Simulation summary

Formula & System & Functional & net spin moment [Bohr magnetons per atom] \\
\hline
CoAl & (110) film, about 8 Å thick, with Ru for the outermost Al & DFT-LDA & 0.49 \\